Simulation summary

Q: What does DFT (r2SCAN) give for Ti₄Nb₂Ge₃N₃ (C2/c, #15)?
A: The mean Bader charge (Ti) is 1.52 e, the mean Bader charge (Nb) is 1.26 e, the mean Bader charge (Ge) is -1.02 e and the mean Bader charge (N) is -1.84 e.